Ti2Si (space group P63/mmc) by DFT (LDA) -> heat of formation -0.71 eV/atom
ordered CaCd0.5Zn1.5Se3 (space group P3m1, no. 156) by DFT (r2SCAN) -> heat of formation -1.14 eV/atom
Na2HgSiSe4 (space group I-42m, no. 121) by PET-OMat-S (machine-learned potential) -> heat of formation -0.66 eV/atom
Cu2Pb3Se2Te3 (space group R3m, no. 160) by r2SCAN+rVV10 -> heat of formation -0.26 eV/atom
Zn4Si (space group I4/m) by DFT (r2SCAN) -> heat of formation 0.19 eV/atom
half-Heusler TiIrAs (space group F-43m, no. 216) by hybrid DFT (HSE06) -> heat of formation -1.09 eV/atom
ordered Hg0.5Zn0.5Se0.5Te0.5 (space group P3m1, no. 156) by hybrid DFT (HSE06) (remark: doubtful: it includes the strain energy of another functional's geometry) -> heat of formation -0.47 eV/atom
intermetallic Hf2AgIn (space group P4/mmm, no. 123) by WC -> heat of formation -0.13 eV/atom
cobalt palladium phosphide CoPdP (space group P4/nmm, no. 129) by DFT (PBEsol) -> heat of formation -0.69 eV/atom
CaPtBN (space group P4/nmm, no. 129) by DFT (r2SCAN) -> heat of formation -1.15 eV/atom
tungsten aluminum germanide W4AlGe (space group I422, no. 97) by DFT (PBEsol) -> heat of formation 0.18 eV/atom
Hf3PtCu2 (space group P4/mmm) by r2SCAN+SOC -> heat of formation -0.42 eV/atom
HgPb2Cl4 (space group C2/m) by DFT (PBEsol) -> heat of formation -0.95 eV/atom
SrCa3P2 (space group R-3m) by r2SCAN+D3(BJ) -> heat of formation -1.01 eV/atom
barium ruthenium carbide BaRu2C2 (space group I4/mmm, no. 139) by DFT (PBEsol) -> heat of formation 0.07 eV/atom
Cs2SiCl4Br2 (space group I4/mmm, no. 139) by DFT (LDA) -> heat of formation -1.76 eV/atom